[HSE06] O-vacancy defect with NH added, near the a-La2O3/a-SiO2 heterointerface, distance from interface 1 into the amorphous La2O3: 1.8 Å (remark: one site in one model; the glass itself may hold the carrier; the passivant doesn't stay bonded at the defect; its depth differs with its charge; this method missed its lab check): Fermi level above the amorphous La2O3 VBM at which charge states 0 and -2 have equal formation energy = 3.98 eV
[TASK] an O vacancy near the interface of amorphous La2O3 on amorphous HfO2, 0.4 Å into the amorphous HfO2 from interface 2, at a site bonded to 3 Hf + 1 La (remark: one site in one model; a metastable level in HSE06; not converged with the cell's size; a lower structure may be missing; the same calculation in HSE06 missed its lab check): Fermi level above the amorphous La2O3 VBM at which charge states +2 and +1 have equal formation energy = 3.41 eV